First-principles data

With scalar-relativistic r²SCAN, we obtain for a single gas-phase pair of neutral Al and In atoms (lowest electronic state found) a highest occupied molecular orbital energy at a separation of 1.1 Å of -5.38 eV, a highest occupied molecular orbital energy at a separation of 1.2 Å of -5.45 eV, a highest occupied molecular orbital energy at a separation of 1.3 Å of -5.50 eV, a highest occupied molecular orbital energy at a separation of 1.4 Å of -5.54 eV, a highest occupied molecular orbital energy at a separation of 1.5 Å of -5.59 eV and a highest occupied molecular orbital energy at a separation of 1.6 Å of -5.47 eV.
With GGA-PBEsol, we obtain for the (10-14) twin boundary in WC-type TaN (remark: not checked against measurements; a lower structure may exist) a work of separation of the interface of 4.71 J m⁻².
With r²SCAN+rVV10//rev-vdW-DF2, we obtain for the reaction CNH* → NH* + C* on Cu(111) (remark: the same calculation in rev-vdW-DF2 missed its lab check) a forward activation barrier from the adsorbed reactant of 2.50 eV.
Calculations on tricarbonyl(trimethylenemethane)ruthenium adsorbed on a full inhibitor layer of butylphosphonic acid (bound by BuPO3H2 + OH* → PC4H10O3* + H2O; 1.4 per nm²) on amorphous WO$_{3}$, OH coverage 4.1 nm⁻² (native WOx model) (1.46 nm² cell) with r²SCAN+rVV10 (remark: one patch of a glass that a learned potential made) yield a shortest distance from the molecule's O to the surface's W of 3.61 angstrom, a z-position of the precursor Ru relative to the top heavy atom of the undisturbed layer of 0.1 angstrom and a net Bader charge on the adsorbed molecule of 0.00 e.
With rev-vdW-DF2, we obtain for WHF$_{5}$* on W(110) (remark: some starts fell apart, so it may be short-lived) an adsorbate net charge from Bader charge analysis of -1.72 e, a ΔΦ (after minus before adsorption) at one adsorbate per 1.14 nm² of 0.77 eV and an upper end of the adsorbate's harmonic vibrational spectrum of 1380 1/cm.
With r²SCAN+rVV10, we obtain for La/Nb co-substituted Hf$_{0.5}$Zr$_{0.5}$O$_{2}$ (monoclinic, P21/c) with cation fractions of 12.5% and 12.5%, respectively (stress-free, one quasi-random Hf12Zr12La4Nb4O64 cell) (remark: not checked against measurements) a shortest edge length of the pseudo-cubic unit cell of 5.184 angstrom, a b$_{pc}$ (a$_{pc}$ ≤ b$_{pc}$ ≤ c$_{pc}$) of 5.212 angstrom and a max(a$_{pc}$, b$_{pc}$, c$_{pc}$) of 5.403 angstrom.
Calculations on a surface Ir atom (bonded to 9 Ir, and to O of the adsorbate; 0.1 Å above the adsorbate-free surface's top heavy atom; one of 3 alike) beside intact adsorbed O3 on clean Ir(111) (coverage 0.98 per nm²) with PBEsol ΔSCF on r²SCAN+rVV10 geometries (remark: at best metastable, as a reacted form is lower) yield an Ir 4f7/2 binding energy (referenced to the Fermi level, calibrated to one measured line) of 60.83 eV and a XPS chemical shift of Ir 4f7/2 from the substrate component of 0.02 eV.
With r²SCAN+rVV10 with PBEsol's Born charges and ε∞, we obtain for SrTiO$_{3}$ perovskite ((001) film clamped to the lattice of SrNbO3, space group Ima2, pseudocubic axes a ≤ b, single domain at 0 K and fixed strain) (remark: this method missed its lab check; the cell is polar, so this may be a frozen ferroelectric's response; omits the quantum motion that keeps real SrTiO3 non-polar) an effective out-of-plane k value over ±1 MV/cm of 60.5, an out-of-plane induced polarization at 1 MV/cm of 5.27 μC/cm² and a dielectric energy storage density under a field of 1 MV/cm perpendicular to the film of 2.61 J/cm³.
Calculations on the reaction O-H* + HfCpCl3 → O-HfCl3* + CpH (HfCpCl3 = trichloro(cyclopentadienyl)hafnium) at a full inhibitor layer of acetic acid (bound by AcOH + OH* → C2H3O2* + H2O; 3.4 per nm²), less one molecule per cell, on non-crystalline SiO$_{2}$ with 4.1 surface OH groups per square nanometer (1.45 nm² cell, gas at 10 Pa) with transition-state theory on optB88-vdW//r²SCAN+rVV10 (remark: not checked against measurements; one patch of a glass that a learned potential made; the slab has a lower form; with estimated vibrations) yield a log10(r$_{net}$ / s⁻¹) per site at 150 °C, competing reactions neglected of -5.9, a log10(r$_{net}$ / s⁻¹) per site at 250 °C, competing reactions neglected of -5.2 and a log10(r$_{net}$ / s⁻¹) per site at 350 °C, competing reactions neglected of -4.8.
Calculations on a C atom (bonded to 3 H and N; one of 3 alike) of intact adsorbed NMe3 on (2×2)-O_hcp/Ru(0001) at θ_O = 0.25 (coverage 0.99 per nm²) with RPBE ΔSCF on r²SCAN+rVV10 geometries (remark: its lab check passed, but had no case like this) yield a C 1s binding energy (referenced to the Fermi level, calibrated to one measured line) of 285.33 eV.
With r²SCAN, we obtain for an O atom (bonded to 2 In and 2 Zn; 2.92 Å from the defect) at interstitial H (charge +1; as a hydroxyl; nearest metals Zn at 2.3 Å, Zn at 2.4 Å, Zn at 2.8 Å, In at 2.9 Å and Zn at 2.9 Å) in a-In–Ga–Zn–O with cation ratio In:Ga:Zn = 4:2:3 (remark: not checked against measurements; a learned potential made the glass; without the cell's charged background, about 0.2 eV higher per unit of positive charge; with the core hole its sign may differ) an initial-state O 1s core-level shift (CLS) from the mean O binding energy in the defect-free film of -0.41 eV and an O 1s binding energy shift without final-state effects, relative to the same atom in the absence of the defect of -0.08 eV.
With r²SCAN, we obtain for a normal Si-Si linkage near the interface of Si-lattice-matched strained Si$_{0.75}$Ge$_{0.25}$(001) with SiO$_{2}$ (1.6 Å into the Si0.75Ge0.25 from interface 1, total charge 0, reaction: Si-Si + NH3 → Si-NH2 + H-Si) (remark: one path at one site in one model; the start differs between HSE06 and r2SCAN; only H's modes are counted; not checked against measurements) a zero-point vibrational energy (ZPVE) correction to the forward barrier height, with H of -0.168 eV, a zero-point correction to the forward migration or reaction barrier for ²H of -0.119 eV, a ZPE(transition state) − ZPE(final state) for hydrogen of -0.061 eV, a ZPE correction to the reverse activation energy (D) of -0.043 eV, a zero-point vibrational energy (ZPVE) correction to the energy of reaction, with H of -0.107 eV and a ZPE(final state) − ZPE(initial state), D isotope of -0.076 eV.